MACE-MPA-0 (machine-learned potential) predicts that hexagonal Hf$_{4}$AuGaN$_{2}$ [P-6m2, #187] has a formation energy of -1.1 eV per atom.
PET-OMat-S (machine-learned potential) predicts that orthorhombic Ta$_{3}$VIr$_{2}$Co$_{4}$ [Amm2, #38] has a formation energy of -0.3 eV per atom.
vdW-DF predicts that tetragonal CsRh$_{2}$As$_{2}$ [I4/mmm, #139] (remark: doubtful: it includes the strain energy of another functional's geometry) has a formation energy of -0.6 eV per atom.
vdW-DF2 predicts that La2PdNiSb2 [P-6m2] (remark: doubtful: it includes the strain energy of another functional's geometry) has a formation energy of -0.9 eV per atom.
WC gives monoclinic Zn$_{2}$WO$_{4}$ [C2/c, #15] (remark: doubtful: it includes the strain energy of another functional's geometry) a formation energy of -1.6 eV per atom.
HSE06+D3(BJ) predicts that monoclinic SnPt$_{2}$SSe$_{5}$ [Cm, #8] (remark: doubtful: it includes the strain energy of another functional's geometry) has a formation energy of -0.5 eV per atom.
DFT-PBEsol gives cubic Sc$_{4}$Ir$_{3}$RhPt$_{4}$Zn$_{4}$ [P-43m, #215] a formation energy of -0.8 eV per atom.
DFT-HSE06 predicts that hexagonal ZrNbN$_{2}$ [P6$_{3}$mc, #186] has a formation energy of -1.4 eV per atom.
BEEF-vdW predicts that rhombohedral ordered Ga$_{0.75}$Al$_{0.25}$P$_{0.5}$Sb$_{0.5}$ [R3m, #160] (remark: doubtful: it includes the strain energy of another functional's geometry) has a formation energy of -0.2 eV per atom.
PBEsol+D3 predicts that cubic ordered Ba$_{0.75}$Sr$_{0.25}$Po [Pm-3m, #221] has a formation energy of -1.6 eV per atom.
PET-OMAD-S (machine-learned potential) gives orthorhombic TaRh$_{2}$ [Pnma, #62] a formation energy of -0.6 eV per atom.
mBEEF predicts that monoclinic Y$_{2}$SSe$_{2}$ [C2/m, #12] has a formation energy of -2.2 eV per atom.
DFT-r2SCAN predicts that rhombohedral ordered RbAu$_{3}$Sn$_{0.5}$Si$_{0.5}$ [R3m, #160] has a formation energy of -0.3 eV per atom.
vdW-DF3-opt1 predicts that trigonal ordered BeHg$_{0.5}$Zn$_{0.5}$Te$_{2}$ [P3m1, #156] (remark: doubtful: it includes the strain energy of another functional's geometry) has a formation energy of -0.2 eV per atom.
BLYP predicts that monoclinic Mo$_{2}$Sn$_{3}$Te$_{10}$ [C2/m, #12] (remark: doubtful: it includes the strain energy of another functional's geometry) has a formation energy of 0.1 eV per atom.
AM05 gives orthorhombic Bi$_{2}$SbTe$_{4}$ [Imma, #74] (remark: doubtful: it includes the strain energy of another functional's geometry) a formation energy of -0.1 eV per atom.